DFT results

According to r2SCANh, Cu₂CdO₄ in I4₁/a has a calculated bandgap energy of 1.43 eV. According to r2SCAN+U+rVV10, a (131)-oriented La₃VO₆ surface in Cmc2₁ has a surface energy γ of 1.10 J/m². According to DD-r2SCANH with spin-orbit coupling, Zn₅Se₄S in I4̄m2 has an excess of the smallest direct bandgap over the fundamental bandgap at the DD-r2SCANH level of 0.00 eV. According to the study of adsorption in BEEF-vdW (on RPBE's structures), a (112̄0)-oriented HfZr₃ surface in P6/mmm (slab: large) has a BEEF-vdW error estimate for E_ads(H) of 0.07 eV. At the r2SCAN level, KCu₃Sb₂ in C2/m shows a total magnetic moment per atom of 0.00 μB/atom. At the r2SCAN+rVV10 level, La2ZnO4 in Pnma shows a compression modulus of 88 GPa. According to r2SCAN, La₄RuAg in F4̄3m has a compression modulus of 49 GPa. According to r2SCAN, Pd2Sn in Pnma has a formation energy from the elements of -0.52 eV/atom.